niobium iron antimonide half-Heusler | GGA-PBE | ΔEf -0.3 eV per atom